First-principles data

As$_{4}$S$_{3}$ (R3m)
functional: HSE06 hybrid DFT
calculated band gap: 2.6 eV

YCuZn$_{2}$Te$_{4}$ (0001) (R3m)
functional: r²SCAN+rVV10
remark: may be polar
surface energy: 0.6 J/m²

Mg$_{2}$Ta$_{3}$In$_{3}$Bi$_{7}$ (P4/nmm)
functional: r2SCAN meta-GGA
bulk modulus: 33 GPa

RbSnBi (P63mc), (20-21) surface
functional: r2SCAN meta-GGA
remark: perhaps lowered by a distortion
surface energy: 0.4 J/m²

Ba$_{4}$Al$_{8}$O$_{15}$ (P6$_{3}$22)
functional: r2SCAN meta-GGA
magnetic moment: 0.0 μB per atom

NaBa$_{3}$RuS$_{6}$ (R-3c)
functional: r2SCAN meta-GGA
largest atomic moment: 1.74 μB
magnetisation: 0.00 T
lead of parallel spins over the best other order: -22.1 meV per magnetic atom

Ag2ZnGeTe4 (Pc)
functional: r²SCAN+rVV10
bulk modulus: 48 GPa

MgIn$_{2}$SnN$_{4}$ (Pmn2$_{1}$)
functional: HSE06 hybrid DFT
calculated least direct gap: 1.51 eV

matlockite-type NdOCl
functional: PBE0
density: 5.82 g/cm³

MgRh$_{3}$Al$_{2}$ (P4/mmm)
functional: r2SCAN meta-GGA
magnetic moment: 0.0 μB per atom

Na$_{4}$InGa$_{3}$Bi$_{2}$Sb$_{14}$ (Pm), temperature: 300
functional: Boltzmann equation in PET-MAD, on a structure that the potential relaxed and DFT didn't
share of the lattice thermal conductivity that is tunnelling between modes at 300 K by the Boltzmann equation in a learned potential: 16.93 %
share of the heat-carrying phonons' scattering that is by four-phonon collisions at 300 K by the Boltzmann equation in a learned potential: 16.4 %
free path beyond which half of the heat is carried at 300 K by the Boltzmann equation in a learned potential: 8.7 nm
lattice thermal conductivity along a at 300 K by the Boltzmann equation in a learned potential: 0.31 W/(m K)
lattice thermal conductivity along b at 300 K by the Boltzmann equation in a learned potential: 1.19 W/(m K)
lattice thermal conductivity along c at 300 K by the Boltzmann equation in a learned potential: 0.38 W/(m K)

3R-Ta2CS2 (R-3m)
functional: r2SCAN meta-GGA
contrast of the reflectance between polarisations at 633 nm: 21 points